Simulation summary

2H-WS2 (P63/mmc) with Mn on 4.17% of the W sites (7.7×10²⁰ cm⁻³), bulk layered crystal, periodic array of neutral dopants, at the undoped r2SCAN+rVV10 lattice, site symmetry mm2 by r2SCAN+rVV10 (remark: not checked against measurements; another form is close in energy, and other methods may prefer it) -> average bond length around Mn 2.322 Å, d_min(Mn–NN) 2.302 Å, longest bond length around Mn 2.332 Å, Mn off-centering distance 0.11 Å, spin magnetic moment per dopant atom 1 μB, average nearest-neighbor distance of the replaced atom in the undoped crystal 2.409 Å
Mn-doped InGaZnO4 (R3m, 11.1% of In sites substituted, 1.4×10²¹ cm⁻³), Ga and Zn in different layers, q = 0 dopant with periodic images, r2SCAN lattice of the undoped host, site point group m by DFT-r2SCAN (remark: not checked against measurements; the cell's shape limits the site symmetry) -> average bond length around Mn 2.083 Å, d_min(Mn–NN) 2.001 Å, longest bond length around Mn 2.245 Å, Mn off-centering distance 0.01 Å, average nearest-neighbor distance of the replaced atom in the undoped crystal 2.188 Å